Calculated properties

formula & symmetry & case & functional & remark & result \\
\hline
carbon & Fd$\bar{3}$m & $\mathrm{Ba_{C}}$ center, neutral charge state & r2SCAN + T-matrix and Boltzmann transport & this method missed its lab check & phonon thermal conductivity at 300 K and a defect density of 1 × 10¹⁷ cm⁻³ 2300 W/(m·K); lattice thermal conductivity κ$_{L}$ (300 K, 1e18 defects/cm³) 2080 W/(m·K); phononic thermal conductivity at 300 K with 1 × 10¹⁹ defects per cubic centimetre 1250 W/(m·K); lattice thermal conductivity at 300 K for a defect concentration of 1 × 10²⁰ cm⁻³ 361 W/(m·K) \\
indium gallium zinc oxide & R3m & $\mathrm{Zr_{In}}$ center, ordered cell, q = +1, no phonon-electron scattering, n$_{def}$ = 1e20 cm⁻³, isotropic average & r2SCAN + T-matrix and Boltzmann transport & this method missed its lab check on dopants that give free carriers; the change in the bonds probably reaches beyond the atoms calculated; the real, disordered material conducts heat much less well & lattice thermal conductivity κ$_{L}$ at 300 K in the mass-only approximation for defect scattering 24.5 W/(m·K) \\